Computed values

* glassy InGaZnO4, Ga atom (bonded to 4 O; 2.40 Å from the defect) at interstitial H (charge -1; as a hydroxyl; nearest metals Ga at 2.4 Å, Ga at 2.4 Å, Zn at 2.6 Å, Zn at 3.1 Å and Zn at 3.1 Å): LAK on r2SCAN geometries (remark: such values missed their lab check; a learned potential made the glass; metals trap two of the electrons, and in HSE06 such forms are almost never as stable as charge +1; includes a lasting rearrangement of the glass) quadrupole coupling C_Q of ⁷¹Ga 19.8 MHz